Crystal; Space group; System; Method; Remark; Magnetic moment [μB per atom]
trigonal tantalum vanadium sulfide (Ta₃VS₈); P3m1; -; PBE+D3(BJ); -; 0.07
cubic MoOS; F4̄3m; -; r²SCAN; -; 0.67
orthorhombic manganese telluride (MnTe); Cmc2₁; -0.75% uniaxial strain along [010]; vdW-DF2; -; 0.00
orthorhombic K₂MnPI; Ima2; spins alternating (110) planes; PBE; -; 0.00
tetragonal BaRuO₂Se; P4/mmm; at 15 GPa; PBEsol; doubtful; 0.27
rhombohedral intermetallic W₃Mo₃Co₇; R3m; +3% uniaxial strain along [0001]; PBE; -; 0.13
orthorhombic intermetallic Fe₄Co₃Pt; Cmmm; -2% uniaxial strain along [010]; PBEsol; -; 1.99
rhombohedral lead iron tin oxide (PbFe₂SnO₆); R3; -; HSE03; -; 0.00
trigonal intermetallic Co₃PdPt₂; P3m1; on the lattice of Co3PdNi2; PBE; -; 1.02
Co3Fe; Pm-3m; -; r²SCAN; -; 2.03
MnCoNi2; Pmmm; -4.5% uniaxial strain along [001]; WC; -; 0.00
tetragonal intermetallic V₁₀RuPd₄; P4₂/mnm; -; PBE; -; 0.00
orthorhombic intermetallic FePtNi; Imm2; -; PBE+rVV10L; -; 1.25
orthorhombic chromium manganese boride (Cr₂MnB₂); Pnnm; -; PBE; -; 0.00
orthorhombic manganese tin germanide (Mn₂Sn₂Ge); Cmce; -; PBE; -; 1.05
tetragonal chromium arsenide (Cr₂As); P4/nmm; +1% biaxial strain in the (001) plane; PBEsol; doubtful; 0.00